## KInGa2Br8 (P-3)
r²SCAN+rVV10 results
calculated bandgap energy: 3.1 eV

## KCr3Te3 (P63/m)
HSE06 results
calculated bandgap energy: 1.1 eV

## KMn2O(HPO4)(PO4) (No. 11)
r²SCAN+U results
calculated bandgap energy: 0.8 eV

## Lu2SnCl2 (No. 164)
r²SCAN+rVV10 results
calculated bandgap energy: 0.0 eV

## Cs2HAsO4·2H2O (No. 14)
HSE06 results
calculated bandgap energy: 6.1 eV

## C6H5F3N2OS (No. 62)
HSE06 results
calculated bandgap energy: 3.8 eV

## YIr4Sn6 (No. 121)
r2SCAN results
calculated bandgap energy: 0.0 eV

## Ir2B (No. 43)
r2SCAN results
calculated bandgap energy: 0.0 eV

## La3Mn4AmO12 (No. 6)
HSE06 results
calculated bandgap energy: 0.2 eV

## BaSbO2I (No. 63)
r²SCAN+rVV10 results
calculated bandgap energy: 3.0 eV

## Cs2UI5Br (No. 8)
HSE06 results
calculated bandgap energy: 2.7 eV

## Hg3GeO2F6 (No. 164)
HSE06 results
calculated bandgap energy: 3.6 eV

## Cu3GaV4O14 (No. 1)
HSE06 results
calculated bandgap energy: 0.2 eV

## PbH2F6 (No. 15)
r²SCAN+rVV10 results
calculated bandgap energy: 3.0 eV

## SrNb(BO3)2 (No. 2)
HSE06 results
calculated bandgap energy: 1.9 eV

## LiV4S8 (No. 12)
HSE06 results
calculated bandgap energy: 0.4 eV

## C9H6O3W (No. 11)
HSE06 results
calculated bandgap energy: 3.5 eV

## Y6RhS4 (No. 63)
r2SCAN results
calculated bandgap energy: 0.0 eV

## Rb3AuBi2 (No. 15)
r²SCAN+rVV10 results
calculated bandgap energy: 0.6 eV

## BaCu(SeO3)2 (No. 31)
HSE06 results
calculated bandgap energy: 3.4 eV

## Cs3TlNi2F9 (No. 164)
HSE06 results
calculated bandgap energy: 1.0 eV

## NaCo(CO3)2 (No. 148)
HSE06 results
calculated bandgap energy: 4.2 eV

## NaSr2AlAs3 (No. 12)
HSE06 results
calculated bandgap energy: 0.6 eV

## SrMgAu2Ga (I-4m2)
r2SCAN results
calculated bandgap energy: 0.0 eV